As measured, Al5C3N (P63mc) has a density of 3.039 g/cm³ (X-ray density, X-ray diffraction). We ran DFT (r2SCAN) on Al5C3N [P63/mmc] and found that its energy above hull is 47 meV/atom, its cohesive energy is 5.55 eV/atom and its density is 3.08 g/cm³.

When a disordered solid solution of Fe₀.₅V₀.₅Pd₃ [Pm3̄m, #221] is calculated with DFT (r2SCAN), the mean sizes of spin moments in atomic spheres (Fe) is 3.61 μB, the mean sizes of spin moments in atomic spheres (V) is 1.50 μB and the mean sizes of spin moments in atomic spheres (Pd) is 0.12 μB.

We ran r²SCAN with HSE06 band edges on a nickel dopant on a magnesium site in orthorhombic CdMg₂S₃ [Fdd2, #43] (Wyckoff 8a (0, 0, 0), at the chemical potential limit that most favors the defect) (remark: further charges may be stable) and found that its formation energy with Fermi level at valence band top (charge +3) is 0.53 eV, its formation energy with Fermi level at valence band top (charge +2) is 0.25 eV, its formation energy with Fermi level at valence band top (charge +1) is -0.31 eV, its formation energy with Fermi level at valence band top (charge 0) is 0.56 eV, its formation energy with Fermi level at valence band top (charge -1) is 3.56 eV and its formation energy with Fermi level at valence band top (charge -2) is 8.03 eV.

When Ti on Nb's site in Ba4Nb2O9 [P63/m] is calculated with r²SCAN with HSE06 band edges, the zero phonon line (electron capture at charge 0) is 3.67 eV, the relaxation energy (electron capture at charge 0) is 1.32 eV, the mean phonon energy (electron capture at charge 0) is 49 meV, the lower bound on the Huang Rhys factor (electron capture at charge 0) is 27.0, the classical barrier to nonradiative capture (electron capture at charge 0) is 1.04 eV and the emission peak if radiative (electron capture at charge 0) is 2.35 eV.

When tetragonal trirutile CrO₆Ta₂ is calculated with r²SCAN+U, the sizes of spin moments (with spin-orbit coupling, Cr) is 2.82 μB and the net spin moment (with spin-orbit coupling) is 3.98 μB per formula unit.

When the strontium-carbon pair (Sr_{Zr}–C_{O}) in baddeleyite (O₂Zr) is calculated with PBE0, the binding energy (positive if they attract) (C_O(+2) + Sr_Zr(-2) → C_O–Sr_Zr(0)) is 1.42 eV, the binding energy (positive if they attract) (C_O(+1) + Sr_Zr(-2) → C_O–Sr_Zr(-1)) is 1.04 eV, the binding energy (positive if they attract) (C_O(0) + Sr_Zr(-2) → C_O–Sr_Zr(-2)) is 0.49 eV and the binding energy (positive if they attract) (C_O(-2) + Sr_Zr(-2) → C_O–Sr_Zr(-4)) is -1.46 eV.

We ran hybrid DFT (HSE06) on a fluorine dopant on a sulfur site in rhombohedral ordered BaSe₀.₅S₀.₅ [R3̄m, #166] (remark: further charges may be stable) and found that its transition level above valence band (+1/0) is 2.87 eV and its transition level below conduction band (+1/0) is 0.04 eV.

We ran DFT (r2SCAN) on the (101) surface of SrZnSbF [P4/nmm] (ending in Sr over ZnF, from the bulk band edges) and found that its ionization energy is 2.73 eV.

We ran DFT (r2SCAN) on monoclinic MgP₄(001) [P2₁/c, #14] (terminated by a half layer of P, with Mg beneath and, on the other side, terminated by a half layer of P, with 2 P beneath) and found that its mean surface energy is 1.06 J/m² and its mean tensile surface stress averaged over directions is 0.2 N/m.

When an iron dopant on a strontium site in cubic O₃SrTi is calculated with r²SCAN with HSE06 band edges (remark: The perfect crystal gains by a distortion that a defect or a carrier set off in another calculation, so it is probably unstable at 0 K, and these numbers are for the undistorted form), the unpaired electrons (charge +2) is 4, the unpaired electrons (charge +1) is 5, the unpaired electrons (charge 0) is 4 and the unpaired electrons (charge -1) is 3.

We ran hybrid DFT (HSE06) on an arsenic monovacancy in tetragonal As₄Mg [P4₁2₁2, #92] (site multiplicity 8, Wyckoff letter b, coordinates 0.02, 0.9, 0.13) (remark: further charges may be stable) and found that its transition level above valence band (+1/-1) is 0.93 eV and its transition level below conduction band (+1/-1) is 0.54 eV.

We ran DFT (r2SCAN) on tetragonal ordered Hf₀.₂Zr₀.₈C(101) [I4/mmm, #139] (terminated by a half layer of C, with Zr, C, Zr, C and Hf beneath) and found that its tensile surface stress averaged over directions is -0.1 N/m.

When a tin dopant on a tellurium site in monoclinic O₂Te [C2/c, #15] (at the defect's most favorable μ limit) is calculated with r²SCAN+rVV10 with HSE06 band edges (remark: further charges may be stable), the formation energy with Fermi level in mid gap is 2.78 eV.

When Mg on Ba's site in Ba2MgSi2O7 [P-421m] is calculated with r²SCAN with HSE06 band edges, the emission width at 300 K (electron capture at charge +1) is 0.74 eV.

We ran r²SCAN+rVV10 on orthorhombic In₃Se₂(101) [Fdd2, #43] (In-terminated, with Se, a half layer of In and Se beneath) and found that its work function is 4.26 eV.

We ran DFT (r2SCAN) on a disordered solid solution of GdAl₀.₂₅Ga₀.₇₅O₃ [Pnma, #62] and found that its mean nearest neighbour distances (Al–O) is 1.93 Å and its mean nearest neighbour distances (Ga–O) is 1.98 Å.

We ran DFT (r2SCAN) on tetragonal Ta₃W(001) [P4/mmm, #123] (TaW-terminated, with 2 Ta beneath and, on the other side, terminated by 2 Ta, with TaW beneath) and found that its mean surface energy is 3.18 J/m² and its mean tensile surface stress averaged over directions is 0.8 N/m.

When the oxygen-boron pair (O_{N}–B_{Si}) in beta-N₄Si₃ is calculated with hybrid DFT (HSE06), the net spin moment (charge 0) is 0 μB and the net spin moment (charge -2) is 0 μB.

When a tin monovacancy in pyrite-type O₂Sn is calculated with r²SCAN with HSE06 band edges (remark: further charges may be stable), the zero phonon line (electron capture at charge +3) is 1.30 eV, the relaxation energy (electron capture at charge +3) is 1.11 eV, the mean phonon energy (electron capture at charge +3) is 77 meV, the lower bound on the Huang Rhys factor (electron capture at charge +3) is 14.4 and the classical barrier to nonradiative capture (electron capture at charge +3) is 0.01 eV.

When a nitrogen dopant on an oxygen site in triclinic BiO₁₁Sr₂V₃ [P1̄, #2] (Wyckoff position 2i (0.47, 0.66, 0.41)) is calculated with DD-RSH-CAM (remark: further charges may be stable), the transition level above valence band (+3/+2) is 1.56 eV, the transition level below conduction band (+3/+2) is 3.85 eV, the transition level above valence band (+2/+1) is 2.53 eV, the transition level below conduction band (+2/+1) is 2.88 eV, the transition level above valence band (+1/-1) is 2.63 eV and the transition level below conduction band (+1/-1) is 2.77 eV.

When monoclinic AgAuO₄Sr₂(010) [C2/m, #12] (O-terminated, with 2 Sr beneath, from the bulk band edges) is calculated with DFT (r2SCAN), the ionization energy is 3.64 eV.

When TaSe2 [P63/mmc] is calculated with r²SCAN+rVV10, the layer electron affinity is 5.38 eV, the layer thickness between outermost nuclei is 3.35 Å, the layer strain when freed is 0.0 %, the layer spacing in the crystal is 6.54 Å and the shortest contact between layers is 3.77 Å.

We ran hybrid DFT (HSE06) on the indium-gallium pair (In_{Si}–Ga_{Si}) in diamond cubic Si and found that its net spin moment (charge 0) is 0 μB, its net spin moment (charge -1) is 1 μB and its net spin moment (charge -2) is 0 μB.

When a dilute Si dopant in orthorhombic B₆Ca₃Rh₈ [Fmmm, #69] is calculated with DFT (r2SCAN) (remark: it replaces B; with a chemical potential of -1.11 eV for the replaced atom), the heat of solution from its element is -1.30 eV.